| Formula | Space group | Case | measured | Functional | Result |
|---|---|---|---|---|---|
| In2S2Se | #71 | on the lattice of Sc2S2Se | - | r²SCAN | lowest optical phonon at the zone centre (negative if imaginary) -35.59 cm⁻¹ |
| CaGaAlSe2S2 | #4 | -1.6% biaxial strain in the (010) plane | - | HSE06 | theoretical smallest direct gap 2.272 eV |
| BeZnGe2Sb3P | P1 | - | - | PBEsol | volume 24.2 Å³ per atom |
| Nb2W4Mo3 | P-3m1 | - | - | PBEsol | lowest optical phonon at the zone centre (negative if imaginary) 119.2 cm⁻¹; resistivity from phonons at 300 K (in the basal plane) 5.079 μΩ cm; resistivity from phonons at 300 K (along c) 5.006 μΩ cm; electron-phonon coupling constant λ 0.230; electrons' mean free path at 300 K 19.14 nm |
| FrNbN2 | Fd-3m | - | - | PBEsol | volume 21.9 Å³ per atom |
| Ga2Se2Te | #109 | -1% uniaxial strain along [001] | - | r²SCAN | energy relative to the unstrained cell 0.377 meV/atom; uniaxial stress, positive in tension -0.414 GPa |
| Sr3Mn2O8 | #166 | - | - | LDA+U | net moment 0.31 μB per atom |
| ordered CdTe0.25Se0.75 | #221 | - | - | PBEsol | density of states within about 0.2 eV of the Fermi level 0.306 states/eV per atom |
| copper aluminum disulfide (CuAlS2) | #6 | at 0.5 GPa | CuAlS2 (chalcopyrite, I-42d) at ambient pressure: band gap 3.5 eV (298 K) | HSE06+D3(BJ) | theoretical band gap 2.52 eV |
| AgAl2AsTe2 | #119 | - | - | sX-LDA | theoretical band gap 1.32 eV |
| Ru3Ga | #225 | on the lattice of Fe3Ga | - | r²SCAN | mean distance to the nearest neighbour 2.509 Å; mean distance from the Ru site to its 8 nearest neighbours 2.509 Å |
| LuHfGe4 | #6 | - | - | r²SCAN | energy of formation -0.55 eV per atom |